{"compound": "AgAlS2", "space_group": "P-4m2", "system": "on the lattice of AgAlSe2", "experiment": "unstrained AgAlS2 (chalcopyrite, I-42d): band gap 3.13 eV", "method": "ωB97X", "calculated band gap [eV]": 6.89}
{"compound": "ordered Zn₀.₈Cd₀.₂S₀.₆Se₀.₄", "space_group": "I4mm, tetragonal", "method": "SevenNet-0 (machine-learned potential)", "shear modulus (Hill average) [GPa]": 19.48, "Young's modulus (Hill average) [GPa]": 52.97, "elastic constant C11 [GPa]": 120.1, "elastic constant C12 [GPa]": 32.97, "elastic constant C13 [GPa]": 38.85, "elastic constant C33 [GPa]": 104.8}
{"compound": "FeRuIr₆ intermetallic", "space_group": "Cmmm, orthorhombic", "method": "PBEsol", "remark": "not the ground state", "volume [Å³ per atom]": 13.6}
{"compound": "TiNiCuAl intermetallic", "space_group": "F4̄3m, cubic", "system": "at p = 4 GPa", "method": "HSE06", "volume [Å³ per atom]": 12.6}
{"compound": "Ti2AgAl3", "space_group": "Cmmm", "method": "HSE06", "volume [Å³ per atom]": 16.1}
{"compound": "ordered Sc₀.₂₅In₀.₅Al₀.₂₅N", "space_group": "R3m, rhombohedral", "method": "DD-RSH-CAM", "calculated smallest direct gap [eV]": 2.892}
{"compound": "1T-niobium diselenide", "system": "+5.4% [112̄0]/[0001] shear strain", "method": "rVV10", "lowest optical phonon at the zone centre (negative if imaginary) [cm⁻¹]": 139.1}
{"compound": "ordered In₀.₂Ga₀.₆Al₀.₂As₀.₄Sb₀.₆", "space_group": "Cm, monoclinic", "method": "CAM-B3LYP", "calculated smallest direct gap [eV]": 3.361}
{"compound": "TiAgAl₆ intermetallic", "space_group": "P4/mmm, tetragonal", "method": "EAM (force field)", "remark": "doubtful: the cell is unstable against strain in DFT", "elastic constant C44 [GPa]": 28.83, "Poisson's ratio (Hill average)": 0.358}
{"compound": "cesium gallium hydride (CsGaH₄)", "space_group": "F4̄3m, cubic", "method": "r²SCAN+D4", "volume [Å³ per atom]": 20.0}
{"compound": "NbFe₅ intermetallic", "space_group": "F4̄3m, cubic", "system": "at p = 6 GPa", "method": "HSE06", "calculated band gap [eV]": 0.00}
{"compound": "hafnium niobium molybdenum nitride (HfNbMo₂N₄)", "space_group": "P3m1, trigonal", "method": "PBEsol", "calculated band gap [eV]": 0.00}
{"compound": "Na2Pd3O4", "space_group": "Immm", "system": "+2% uniaxial strain along [001]", "method": "optPBE-vdW", "volume [Å³ per atom]": 12.8}
{"compound": "strontium cadmium lead sulfide (Sr₂CdPbS₄)", "space_group": "P2/m, monoclinic", "method": "DD-r²SCANH", "calculated smallest direct gap [eV]": 3.432}
{"compound": "Zr₄CuGa intermetallic", "space_group": "I422, tetragonal", "method": "PET-OMAD-S (machine-learned potential)", "remark": "without LO-TO splitting", "highest zone-center phonon frequency [cm⁻¹]": 257}
{"compound": "CsScS2", "space_group": "R-3m", "method": "TASK", "calculated smallest direct gap [eV]": 3.388}